DFT results

HSE06 predicts that In3GaAl2N6 [P3m1, trigonal] has a calculated VBM–CBM gap of 1.56 eV. HSE06 gives Pb5GeTe6 [C2/m] a calculated VBM–CBM gap of 1.11 eV. HSE06 predicts that TiIrCoGe [I-4m2, tetragonal] has a calculated VBM–CBM gap of 0.00 eV. LAK predicts that TaCuGa2 [P4/mmm, tetragonal] has a calculated VBM–CBM gap of 0.00 eV. HSE06 predicts that BaSrTe2 [P4/mmm, tetragonal] has a calculated VBM–CBM gap of 2.40 eV. optB88-vdW gives Cu2ZnPbSe4 [I-4, tetragonal] (at 4 GPa) a calculated VBM–CBM gap of 0.00 eV. HSE06+D3 predicts that HfRuI6 [P-31m, trigonal] (-1.5% biaxial strain in the (0001) plane) has a calculated VBM–CBM gap of 2.33 eV. r²SCAN gives BaAg2SnS4 [I222] a calculated VBM–CBM gap of 0.82 eV. When it is measured, the band gap is 1.88 eV (orthorhombic, single crystal). DD-r2SCANH predicts that Cs3KPt2H4 [P-4m2, tetragonal] (on the lattice of KRb3Pt2H4) has a calculated VBM–CBM gap of 3.54 eV. MS1 gives Fe2CoMn2Ni [P4mm] (on the lattice of Fe2CoPt2Ni) a calculated VBM–CBM gap of 0.00 eV. HSE06 gives Pb2ZnSnSe4 [R-3m, rhombohedral] a calculated VBM–CBM gap of 0.27 eV. r2SCAN+D3(BJ) gives P2Te [P21/m, monoclinic] a calculated VBM–CBM gap of 0.00 eV. GW (G₀W₀@HSE06) gives CASN [P21, monoclinic] a calculated VBM–CBM gap of 5.70 eV. In the lab, CaAlSiN3 (orthorhombic, Cmc21) shows a band gap of 4.91 eV. evGW0@PBEsol predicts that BeCd3S4 [I-42m, tetragonal] (on the lattice of BeCd3Se4) has a calculated VBM–CBM gap of 2.14 eV. TPSS predicts that Mo2Ga [I4/mmm] has a calculated VBM–CBM gap of 0.00 eV. revTPSS predicts that Ti2WB2 [P4/mbm, tetragonal] has a calculated VBM–CBM gap of 0.00 eV. DSH gives tetragonal barium peroxide [I4/mmm, tetragonal] (+1.5% shear strain between [001] and [110]) (remark: doubtful: differences from other cells or methods may come from unequal k-meshes, smearings or other settings) a calculated VBM–CBM gap of 5.47 eV. rev-vdW-DF2+SOC predicts that HfAl2Mn3 [P4/mmm, tetragonal] has a calculated VBM–CBM gap of 0.00 eV. PBEsol+DMFT predicts that gamma-nickel orthosilicate (+3% biaxial strain in the (111) plane, other dimensions held) has a calculated VBM–CBM gap of 4.92 eV. r²SCAN predicts that Ti2Ni3 [C2/m, monoclinic] has a calculated VBM–CBM gap of 0.00 eV. GW (G₀W₀@r2SCAN) predicts that GaAl4N5 [I4/m, tetragonal] (+1.5% uniaxial strain along [001], other dimensions held) has a calculated VBM–CBM gap of 4.96 eV. LAK gives Ta2WMoC2 [Pm] a calculated VBM–CBM gap of 0.00 eV. HSEsol predicts that V4Mo3W [Fmmm, orthorhombic] has a calculated VBM–CBM gap of 0.00 eV. HSE06+D3(BJ) gives ZrSe3 [P21/m] (+2% uniaxial strain along [010], other dimensions held) a calculated VBM–CBM gap of 0.88 eV. When unstrained ZrSe3 (ZrSe3 type, P21/m) is measured, the optical gap is 1.2 eV (optical absorption).